Calculated properties

compound	case	theory	remark	log10 of the net rate per site in s⁻¹, ignoring competing reactions (150 °C)	log10 of the net rate per site in s⁻¹, ignoring competing reactions (250 °C)	log10 of the net rate per site in s⁻¹, ignoring competing reactions (350 °C)	log10 of the net rate per site in s⁻¹, ignoring competing reactions (450 °C)
OCH3-covered SiO2(101) in the α-cristobalite phase with an areal density of 4.9 OCH3/nm²	reaction HfCl4 → HfCl3* + Cl* (opening one of the surface's Si-O bonds), lateral cell area 1.63 nm², under 10 Pa of gas	transition-state theory on optB88-vdW//r²SCAN+rVV10	r2SCAN+rVV10 missed its lab check on sticking probabilities; a higher saddle may lie on the way; the product can fall back, so it assumes a further step that takes 1 s; with estimated vibrations	-20.9	-19.8	-19.0	-18.4